Computed values

1. SiH(NMe2)3 adsorbed on a free sheet of graphene, coverage 0.77 per nm², intact: r²SCAN+rVV10 closest nonbonded contact between adsorbate H and surface C 2.79 Å